{"compound": "wurtzite aluminum nitride", "method": "DFT (r2SCAN)", "remark": "signs depend on the cell's orientation", "SHG coefficient d33 [pm/V]": -3.64, "SHG coefficient d31 [pm/V]": -0.04}